Calculated properties

- CuGaSnSe4 (I-4): HSE03 calculated band gap 1.39 eV [experiment: CuGaSnSe4 (tetragonal): band gap 1.42 eV]